Computed values

MgCdZn2S4 (space group I-42m) was studied in DFT (r2SCAN), where its formation energy from the elements equals -1.09 eV/atom.

The (102) face of MgHgZn<sub>2</sub>S<sub>4</sub> (space group I-42m) was studied in r²SCAN+rVV10, where its surface energy per unit area equals 0.60 J m-2.